Simulation summary

rev-vdW-DF2 predicts that Ru(cyclo[CH2CHCHCHCHCH])(PhEt) adsorbed on Ru(0001) (PhEt: ethylbenzene) (remark: this method missed its lab check) has a formation energy (reference species: Ru(s), CH$_4$(g), H$_2$(g)) of 11.32 eV.